{"compound": "a shorted capacitor of polar (Pca21) Hf0.5Zr0.5O2 (001) between Si-ended CoSi2(001) electrodes", "system": "8 cation planes thick, ordered alloy, fluorite-type CoSi2 strained to fit the film, abrupt single-domain model, polarization counted from cubic fluorite, with 1/2 N added for each outermost cation at its top interface, polarized away from the top interface, at the interface that the polarization points toward", "method": "r2SCAN+rVV10", "remark": "not checked against measurements; the electrode is strained by up to 5.1%", "density of atomic contacts across the interface between film-side Zr and electrode-side Si [per nm²]": 15.1, "minimum distance between Zr in the film and Si in the electrode [Å]": 2.81, "mean contact distance d(Zr_film–Si_electrode) [Å]": 2.92}